[TASK] interstitial H near the Al₂O₃/Al₀.₂₅Ga₀.₇₅N(0001) interface, 5.1 Å from interface 1 into the amorphous Al₂O₃ layer, Ga-polar Al₀.₂₅Ga₀.₇₅N(0001) in contact with a-Al₂O₃, +1 charge state bonded to 1 O, -1 charge state bonded to 2 Al (remark: one site in one model; one charge is only metastable; the H stays a proton, with its electrons on the stack's own atoms; the same calculation in HSE06 missed its lab check): (+1/0) charge transition level above the VBM of Al₀.₂₅Ga₀.₇₅N = 4.63 eV
[HSE] a Ga dangling bond (backed by three N) with added Cl near the interface of SiO2 on the polar faces of Al0.25Ga0.75N, 0.6 Å into the Al0.25Ga0.75N from interface 1, the metal face, (0001), of Al0.25Ga0.75N against SiO2 (remark: one site in one model; one charge is only metastable; a lower structure may be missing; the passivant also bonds to other atoms; a nearby site is lower; a lower state of another sort isn't counted; this method missed its lab check): (-1/-2) charge transition level above the VBM of Al₀.₂₅Ga₀.₇₅N = 3.90 eV
[HISS] •N≡Ga2Al dangling bond with an added F, near the interface of Si₃N₄ on polar-face Al₀.₂₅Ga₀.₇₅N, interface 2 (Si₃N₄ on N-polar Al₀.₂₅Ga₀.₇₅N(0001̄)), 1.0 Å into the Al₀.₂₅Ga₀.₇₅N (remark: one site in one model; a lower structure may be missing; the passivant doesn't stay bonded at the defect; the defect moves or rebonds away from this site; its depth differs with its charge; the same calculation in HSE06 missed its lab check): (-1/-2) charge transition level above the VBM of Al₀.₂₅Ga₀.₇₅N = 2.17 eV